Calculations on Pd5Pt5Al2 (C2/m) with RPBE yield a RPBE-calculated hydrogen adsorption energy ΔE_H* of -0.458 eV, a DFT-RPBE CO adsorption energy of -1.57 eV and a RPBE adsorption energy of H relative to that of CO of 1.11 eV.

Calculations on the (101) surface of Ag2Al2TeS3 (C2) with RPBE yield a RPBE-calculated hydrogen adsorption energy ΔE_H* of 0.29 eV.

Calculations on Ti2CuSb3 (001) (P-4m2, tetragonal) (slab: large) with RPBE yield a RPBE-calculated hydrogen adsorption energy ΔE_H* of -0.08 eV.

Calculations on the (001) surface of Ta5Mo4Fe (P4/mmm) with RPBE yield a RPBE-calculated hydrogen adsorption energy ΔE_H* of -0.56 eV, a DFT-RPBE OH adsorption energy of -1.277 eV and a RPBE adsorption energy of H relative to that of OH of 0.72 eV.

Calculations on the (010) surface of CrTiO3(OH) (Pmc21) with RPBE yield a RPBE-calculated hydrogen adsorption energy ΔE_H* of -0.03 eV.

Calculations on LaHf4N6 (130) (Cmcm, orthorhombic) with RPBE yield a RPBE-calculated hydrogen adsorption energy ΔE_H* of -0.296 eV.

With RPBE, we obtain for Mg3CuGa3 (20-1) (C2/m, monoclinic) a RPBE-calculated hydrogen adsorption energy ΔE_H* of 0.18 eV.

Calculations on LaInO (102) (P4/nmm, tetragonal) with RPBE yield a RPBE-calculated hydrogen adsorption energy ΔE_H* of -0.21 eV.